First-principles data

DD-PBE0 gives oxygen vacancy (V_O) in amorphous indium aluminum oxide with In:Al = 2:1 (remark: a learned potential made the glass; not checked against measurements; in r2SCAN it would probably ionise first at most sites; a larger cell would probably lower r2SCAN's barrier at most sites) a standard deviation over sites of the lowest single-hop barrier (charge 0, the vacancy moves) of 1.08 eV.
PBEsol gives grain boundary diffusion of Ti along the Σ5 (210)[001] symmetric tilt grain boundary in fcc Cu (remark: the same calculation in r2SCAN missed its lab check) a segregation energy from its most stable site in bulk Cu (negative if bound) of -0.40 eV.